## hexagonal ReIrB₂ (P-6m2, No. 187), spin polarization neglected
r²SCAN results
modulus of rigidity: 173 GPa
modulus of elasticity in tension: 445 GPa

## monoclinic ScAlTiO₅ (C2/c, No. 15)
r²SCAN results
average volume per atom: 12.1 Å³/atom